1. Au3Cu (space group P4/mmm), (110) surface, 8.1 Å film: rev-vdW-DF2 density of states within about 0.2 eV of the Fermi level 0.317 states/eV per atom
2. FeNi(001) slab (space group Cccm), film thickness 8.7 Å: PBE density of states within about 0.2 eV of the Fermi level 0.999 states/eV per atom, spin polarisation near the Fermi level -68.51 %, largest spin moment on one atom 2.947 μB
3. SnZrSe<sub>4</sub> (space group P2/m), free-standing 2D crystal, 2L: optB88-vdW density of states within about 0.2 eV of the Fermi level 0.227 states/eV per atom
4. PtFe, (110) thin film, roughly 8 Å in thickness, outermost Fe sites occupied by Ni: PBEsol density of states within about 0.2 eV of the Fermi level 0.874 states/eV per atom, spin polarisation near the Fermi level -25.74 %, largest spin moment on one atom 3.033 μB